| Compound | Symmetry | System | Method | Remark | Maximum zone-center phonon frequency (no LO-TO splitting) [cm^-1] |
|---|---|---|---|---|---|
| ordered HgS₀.₄Se₀.₆ | Imm2, orthorhombic | - | PBEsol+D3 | without LO-TO splitting | 301 |
| δ′-Ti2N | I41/amd | - | LDA | without LO-TO splitting | 672 |
| In₂BiSbSe₄ | P2/m, monoclinic | ε_biax = +0.8% in the (001) plane | PBEsol | without LO-TO splitting | 134 |
| RbMgH2F | P4/mmm | - | SOGGA11 | without LO-TO splitting | 815 |